Simulation summary

VMo3N4 in P-3m1 | PBEsol | lattice constant a 2.812 Å | lattice constant c 11.06 Å
zinc-blende aluminum monophosphide | PBEsol | lattice constant a 5.471 Å | density 2.350 g/cm³ | mean distance to the nearest neighbour 2.369 Å | mean distance from Al to its 4 nearest neighbours 2.369 Å [observed: a = 5.46 Å (300 K), density = 2.4 g/cm³ (cubic, 300 K)]
Ni3Ga4 in C2/m | PBEsol | lattice constant a 11.44 Å | lattice constant b 3.778 Å | lattice constant c 4.752 Å | density 7.676 g/cm³ | mean distance to the nearest neighbour 2.398 Å | β of the conventional cell 106.5 °
ordered In0.5Ga0.375Al0.125N in Cm | PBEsol | lattice constant a 12.34 Å | lattice constant b 3.336 Å | lattice constant c 11.62 Å
AlBP2 in P-4m2 | PBEsol | lattice constant a 3.470 Å | lattice constant c 5.218 Å
PtNi3Al4 in Cmmm | PBEsol | lattice constant a 5.823 Å | lattice constant b 11.57 Å | lattice constant c 2.945 Å | density 8.021 g/cm³ | mean distance to the nearest neighbour 2.504 Å | shortest distance between two atoms 2.485 Å
Ta3Sn in Pm-3n, tin-site indium (In_{Sn}), 25% In-doped | LDA | lattice constant a 5.230 Å | mean distance from the doped site to its 12 nearest neighbours 2.934 Å | change in volume per atom 0.083 %
CoSi (cobalt monosilicide) in R3, silicon-site arsenic (As_{Si}) (site 2 of 2), +1.6% biaxial strain in the (111) plane, 1/16 doping | PBEsol | lattice constant a 6.302 Å | lattice constant c 7.549 Å | mean distance from the doped site to its 13 nearest neighbours 2.565 Å | change in volume per atom 0.503 %
Ge3C in Cm, germanium-site aluminum (Al_{Ge}) (site 7 of 9), 5.56% Al-doped | PBE | lattice constant a 12.14 Å | lattice constant b 3.542 Å | lattice constant c 10.77 Å | mean distance from the doped site to its nearest neighbour 1.986 Å | change in volume per atom -1.050 %
ZnGeN2 (zinc germanium dinitride) in R3m, nitrogen-site carbon (C_{N}) (next to 3 Ge and 1 Zn), 1 out of 14 | PBE | lattice constant a 3.212 Å | lattice constant c 16.05 Å | mean distance from the doped site to its 4 nearest neighbours 1.990 Å | change in volume per atom -0.244 %
Co3NiFe8 in Pm-3m, iron-site germanium (Ge_{Fe}), 1 out of 16 | PBEsol | lattice constant a 5.390 Å | mean distance from the doped site to its 4 nearest neighbours 2.367 Å | change in volume per atom 0.250 %
rock-salt PbSe in Fm-3m | rev-vdW-DF2 | lattice constant a 6.173 Å | density 8.082 g/cm³ | mean distance to the nearest neighbour 3.086 Å | mean distance from Se to its 6 nearest neighbours 3.086 Å [observed: a = 6.117 Å (cubic), density = 8.274 g/cm³ (NaCl type, 300 K)]
LiBr (lithium bromide) in I4/mmm, bromine-site tellurium (Te_{Br}), +2% biaxial strain in the (001) plane, 1/16 doping | PBE | lattice constant a 3.973 Å | lattice constant c 5.486 Å | mean distance from the doped site to its 6 nearest neighbours 2.900 Å | change in volume per atom 1.059 %
RhCo2Ni in Pmm2, Ru substituting for Co (next to 6 Co, 2 Ni and 4 Rh), 12.5% Ru | PBE | lattice constant a 2.607 Å | lattice constant b 4.139 Å | lattice constant c 4.489 Å | mean distance from the doped site to its 12 nearest neighbours 2.592 Å | change in volume per atom 1.838 %
GaAlNP in P3m1, gallium-site germanium (Ge_{Ga}), 1 out of 9 | PBEsol | lattice constant a 3.525 Å | lattice constant c 5.785 Å | mean distance from the doped site to its 4 nearest neighbours 2.104 Å | change in volume per atom 0.889 %
Ca3GeS in Pnma | r2SCAN | lattice constant a 7.672 Å | lattice constant b 10.22 Å | lattice constant c 7.077 Å